Computed values

compound & space group & system & method & remark & result \\
\hline
Si2GeSn & R3m & - & hybrid DFT (HSE06) & - & calculated E_gap 0.6 eV \\
blue gold (AuIn2) & - & cadmium-for-indium substitution (CdIn), 1-in-16 replacement & DFT-PBEsol & - & energy of substitution 0.1 eV \\
HfZr2TiSe8 & P2/m & - & rev-vdW-DF2 & - & mean density of states in a window of roughly ±0.4 eV centred on E_F 0.230 states/eV per atom \\
SnSiC2 & P3m1 & gallium-for-silicon substitution (GaSi) (site 1 of 2), 1-in-8 replacement & DFT-PBEsol & doubtful & energy of substitution 1.5 eV \\
CoCuSi4 & R-3m & - & PET-OMat-S (machine-learned potential) & - & formation enthalpy -0.2 eV per atom \\
HfPt3Se8 & P2/m & - & PBE+D3(BJ) & - & average interlayer spacing 5.489 Å \\
Ag2NiSn(100) slab & P4/nmm & 6.3 Å thin film & DFT (r2SCAN) & - & surface formation energy 1.0 J m⁻² \\
CuInF4 & C2/m & - & PET-MAD-S 1.6 (machine-learned potential) & - & formation enthalpy -2.2 eV per atom \\
B20 CoSi & P213 & neutral B interstitial, 32-atom cell, Si-rich & DFT (LDA) & doubtful: it includes the strain energy of another functional's geometry & defect formation energy 3.1 eV \\
Sb2S3 & C2/m & sheet, 1 layer & PBE+D3(BJ) & - & IP 6.1 eV \\
LiH2N & Fddd & Si substituting for N, 12.5% Si & LAK & - & net spin magnetization integrated over the cell 1 μ_B; max. atomic spin moment m_s 0.258 μ_B \\
BiSbTe3 & R3m & sheet, 2-layer slab & r2SCAN+D3(BJ) & doubtful & IP 5.1 eV \\
IrRh2Co9 & P-62m & - & revPBE & - & net spin moment 1.4 μ_B/atom \\
Ti2SiGe & P21/m & (010) surface, 9.1 Å film & DFT-PBEsol & - & mean density of states in a window of roughly ±0.2 eV centred on E_F 0.542 states/eV per atom \\
PdNi & R-3m & (10-10) surface, 5.4 Å film & DFT-PBE & - & surface formation energy 1.7 J m⁻² \\
TiMo3N4 & P-6m2 & neutral N vacancy (next to 3 Mo and 3 Ti), 32-atom cell & DFT-PBE & - & average nearest-neighbor outward relaxation at the defect site 0.059 Å; largest displacement magnitude among host-lattice atoms 0.069 Å \\